Simulation summary

Cs2LaYO4 in P2/m, No. 10 | HSE06 | ⟨d⟩ from the Cs site to its 6 NNs 3.110 Å